Calculated properties

| formula | symmetry | method | remark | result |
|---|---|---|---|---|
| Cs$_3$AuO$_2$ | P2$_1$/c | r2SCAN+rVV10 | - | computed E$_g$^dir 2.19 eV; computed band gap with SOC 2.09 eV |
| Tl$_3$TbBi$_2$S$_6$ | C2/m | HSE06 hybrid DFT | 4f levels left out | computed E$_g$^dir 1.96 eV |
| β-LiUO2(AsO4) | P-1 | HSE06 hybrid DFT | - | computed E$_g$^dir 4.60 eV; computed band gap with SOC 4.33 eV; computed direct gap E$_g$,dir with spin-orbit coupling included 4.36 eV |
| BaNi4O8 | R-3m | HSE06 hybrid DFT | - | computed E$_g$^dir 1.61 eV |
| BiInS$_2$ | R3m | HSE06 hybrid DFT | - | computed E$_g$^dir 0.97 eV; computed band gap with SOC 0.31 eV; computed direct gap E$_g$,dir with spin-orbit coupling included 0.31 eV |
| Cs$_4$Fe$_3$F$_{10}$ | Cmce | HSE06 hybrid DFT | - | computed E$_g$^dir 3.78 eV |
| Cu(NO$_3$)$_2$ (copper dinitrate) | P$\bar{1}$ | HSE06 hybrid DFT | - | computed E$_g$^dir 3.45 eV |
| C16H16FN3O4 | P-1 | HSE06 hybrid DFT | - | computed E$_g$^dir 3.77 eV; computed band gap with SOC 3.66 eV |